ZrTi2Au (P42/mmc) by r²SCAN -> mean Bader atomic volume of zirconium 16.5 Å^3, mean Bader atomic volume of titanium 13.7 Å^3, mean Bader atomic volume of gold 28.6 Å^3
C5H5NS (P21/c) by r²SCAN+rVV10 -> mean Bader atomic volume of carbon 10.4 Å^3, mean Bader atomic volume of hydrogen 5.2 Å^3, mean Bader atomic volume of nitrogen 13.3 Å^3, mean Bader atomic volume of sulfur 31.2 Å^3
Cd2AuGaTe4 (I-42m, #121) by r²SCAN+rVV10 -> mean Bader atomic volume of gold 29.9 Å^3, mean Bader atomic volume of cadmium 24.2 Å^3, mean Bader atomic volume of gallium 18.3 Å^3, mean Bader atomic volume of tellurium 39.7 Å^3
K2NaLiTe2 (Ibam) by r²SCAN+rVV10 -> mean Bader atomic volume of potassium 24.3 Å^3, mean Bader atomic volume of sodium 10.2 Å^3, mean Bader atomic volume of lithium 4.2 Å^3, mean Bader atomic volume of tellurium 64.0 Å^3
Mg3In6Ga2 (I4/mmm, #139) by r²SCAN -> mean Bader atomic volume of magnesium 8.6 Å^3, mean Bader atomic volume of indium 30.8 Å^3, mean Bader atomic volume of gallium 28.5 Å^3
Ba3Th2UN6 (C2/m) by r²SCAN -> mean Bader atomic volume of barium 25.3 Å^3, mean Bader atomic volume of thorium 19.7 Å^3, mean Bader atomic volume of uranium 16.8 Å^3, mean Bader atomic volume of nitrogen 16.0 Å^3
Bi3O2(PO4)2 (P-1, #2) by r²SCAN -> mean Bader atomic volume of bismuth 17.7 Å^3, mean Bader atomic volume of phosphorus 2.8 Å^3, mean Bader atomic volume of oxygen 14.7 Å^3
Fr5AgO2Se (P4/mmm) by r²SCAN+rVV10 -> mean Bader atomic volume of francium 42.4 Å^3, mean Bader atomic volume of silver 33.8 Å^3, mean Bader atomic volume of oxygen 16.2 Å^3, mean Bader atomic volume of selenium 52.0 Å^3
MoPd2Au (P4/mmm) by r²SCAN -> mean Bader atomic volume of molybdenum 13.7 Å^3, mean Bader atomic volume of palladium 15.5 Å^3, mean Bader atomic volume of gold 17.6 Å^3
WFe2B4 (Immm, #71) by r²SCAN -> mean Bader atomic volume of tungsten 11.3 Å^3, mean Bader atomic volume of iron 9.0 Å^3, mean Bader atomic volume of boron 7.3 Å^3
Sc4Nb2In3N3 (C2/c, #15) by r²SCAN -> mean Bader atomic volume of scandium 10.6 Å^3, mean Bader atomic volume of niobium 16.3 Å^3, mean Bader atomic volume of indium 27.9 Å^3, mean Bader atomic volume of nitrogen 12.8 Å^3
Hf2VB6 (P6/mmm, #191) by r²SCAN -> mean Bader atomic volume of hafnium 11.2 Å^3, mean Bader atomic volume of vanadium 9.2 Å^3, mean Bader atomic volume of boron 8.7 Å^3